DFT results

compound; symmetry; case; theory; atomic volume [Å^3/atom]
CsPdSe2Tl; Imm2; -; HSE06; 31.4
Li2GaMnSe4; P2/m; spins alternating (001) planes; PBEsol; 18.5